r²SCAN+SOC gives holes in Ag3SbO4 in P4122 (remark: The undoped crystal's own electrons and holes change the coefficient by 10 μV/K or more up to 10¹⁹ per cm³ at 300 K, up to 10²⁰ at 600 K and up to 10²¹ at 900 K, and the second set's often at heavier doping and lower temperature too. Those values, of which some even have their sign reversed, hang on the gap, and on giving electrons and holes the same relaxation time. r2SCAN usually makes a gap too narrow. HSE06 gives these bands a gap of 1.04 eV) a peak thermoelectric power factor per relaxation time at 300 K of 11 ×10¹⁰ W/(m K² s), a peak thermoelectric power factor per relaxation time at 600 K of 16 ×10¹⁰ W/(m K² s) and a peak thermoelectric power factor per relaxation time at 900 K of 13 ×10¹⁰ W/(m K² s).